Calculated properties

Si(111), with one Cl on each top Si atom, after adsorbing 3.5 Cl per nm², 1.15 nm² cell; r2SCAN+rVV10 (remark: a rebuilt layer, which a real surface needn't reach); mean Bader charge (added Cl bonded to 1 Si): -0.77 e; mean Cl-Si bond length (added Cl bonded to 1 Si): 2.067 Å
aminated monoclinic HfO2(001), with 3.8 bridging NH2 and 3.8 bridging OH per nm², after replacing 2.8 NH2 per nm² by Cl, 1.05 nm² slab cell; r2SCAN+rVV10 (remark: a rebuilt layer, which a real surface needn't reach; the starting surface has a lower form); mean Bader charge (added Cl bonded to 1 Hf): -0.69 e; mean Cl-Hf bond length (added Cl bonded to 1 Hf): 2.431 Å
anatase TiO2(101), initially without adsorbates, modified by swapping 0.9 O per square nanometre for 2 Br apiece, 1.16 nm² slab cell; r2SCAN+rVV10; mean Bader charge (added Br bonded to 2 Ti): -0.53 e; mean Br-Ti bond length (added Br bonded to 2 Ti): 2.627 Å